Ta4InGa in C2/m, No. 12 by r2SCAN -> length of lattice vector a 9.663 angstrom, cell length b 3.415 angstrom, unit cell dimension c 7.046 angstrom, ρ 13.92 g/cm3, average nearest-neighbour interatomic distance 2.831 angstrom, interaxial angle β in the conventional cell 111.3 degrees
TaRhCuNi3 in R3m, No. 160 by PBEsol -> formation energy -0.26 eV per atom